DFT results

Compound, Space group, Case, Method, Remark, Result
adsorbate-free Pt (111) facet, -, "C atom (in C2H5Ga; bonded to 2 H, C and Ga) of reacted GaEt3 (split into C2H5Ga (on Pt) and 2 × C2H5 (on Pt)), coverage 0.94 per nm²", PBEsol ΔSCF on r2SCAN+rVV10 geometries, not checked against measurements; other products may be lower, "core-level C 1s binding-energy shift (relative to C bonded to 2 H, C and Ga in gaseous GaEt3, after adding the adsorbate-free surface's work function) 0.03 eV"
β-Si3N4 (0001) facet functionalized with OH at 6.0/nm² and NH at 6.0/nm², -, "C atom (in C16H40N4Ta, which has no bond to the surface; bonded to 3 H and C; one of 9 alike) of reacted Ta(NtBu)(NEt2)3 (turned into C16H40N4Ta (with H from the slab, with no bond to the surface)), coverage 0.67 per nm²", r2SCAN ΔSCF on r2SCAN+rVV10 geometries, "its lab check passed, but had no case like this; the surface is metastable, as it has a lower form; other products may be lower", "C 1s BE (vs. E_vac of the adsorbate-free surface, one-point calibration to experiment) 290.81 eV"
cubic BAs, F-43m, "interstitial Fe, charge +1, 3 unpaired electrons, no free-carrier scattering, 1e20 defects/cm³", HSE06 (partly with r2SCAN force constants) + T-matrix and Boltzmann transport, "the same calculation in r2SCAN missed its lab check on dopants that give free carriers; leaves out scattering by the defect's spin or reorientation; rough, as its electronic state depends on the k-points", kL (T = 200 K) 197 W/(m K); kL (T = 400 K) 113 W/(m K); kL (T = 600 K) 88.5 W/(m K)
"Br-substituted TiO2-terminated tetragonal SrTiO3(001), initially bare, with 2.5 O per nm² each swapped for 2 Br", -, "reaction O(surface) + 2 HBr(g) → 2 Br(surface) + H2O(g), 1.21 nm² cell", RPBE//r2SCAN+rVV10, "not checked against measurements; a rebuilt layer, which a real surface needn't reach", "mean reaction energy between zero coverage and this coverage -1.39 eV; coverage-averaged reaction energy, 0.8 nm⁻² → this coverage -1.28 eV"
clean In0.5Ga0.5As(110) slab, -, "Mo atom (bonded to 2 O and 2 Cl, and to As of the surface) of intact adsorbed MoO2Cl2, coverage 0.69 per nm²", r2SCAN ΔSCF on r2SCAN+rVV10 geometries, "not checked against measurements; the alloy is an ordered stand-in; less sure, as electrons probably drifted into a level that the hole pulls down; less sure for a transition metal in a compound", Mo 3d5/2 core-electron binding energy shift (ΔCEBE) from Mo attached to 2 O and 2 Cl in an isolated MoO2Cl2 molecule -3.64 eV; final-state term of ΔEB(Mo 3d5/2) relative to Mo coordinated to 2 O and 2 Cl in gaseous MoO2Cl2 -3.29 eV
OH on acac-precovered Rh(111) (1.3 acac/nm²), -, "1.57 nm² cell, acac: acetylacetonate", rev-vdW-DF2, this method missed its lab check on clean surfaces, ΔE_form (ref. H2O(g) and H2(g)) -0.15 eV
hafnon (hafnium silicate), -, "Zn substituting for Hf (Zn_Hf), charge -1, spin 1/2, about Cs symmetry, nucleus: O with 1 Si at 1.62 Å, 1 Hf at 2.16 Å and 1 Zn at 2.16 Å, 2.59 Å from the atom with the most spin", r2SCAN on HSE06 geometries, this charge is never the stable one, ¹⁷O quadrupole coupling constant 3.32 MHz; N↑ − N↓ in the atom's Voronoi cell 0.020 electrons
a-In-Ga-O (cation ratio In:Ga = 2:1), -, "O atom (bonded to 3 In; 2.79 Å from the defect) at interstitial H (charge +1; as a hydroxyl; nearest metals In at 2.6 Å, In at 2.8 Å, In at 2.8 Å, Ga at 3.3 Å and In at 3.6 Å)", LAK on r2SCAN geometries, such values missed their lab check; a learned potential made the glass, ¹⁷O quadrupole coupling C_Q (eQV_zz/h) 4.24 MHz